First-principles data

Bi3SbTeSe5, 2D slab by hybrid DFT (HSE06) => EA 4.82 eV
monoclinic NaOH (P21/m), (010) surface, 6.7-Å-thick slab by HSE06@PBE => EA 1.29 eV
tetragonal Sc3In2N5 (I4/mmm), (110) surface, 9.2-Å-thick slab by DFT (PBE) => EA 3.49 eV
ZrSiO4 (I-4m2), (100) surface, 5.6 Å film by DFT (PBE) => EA 2.70 eV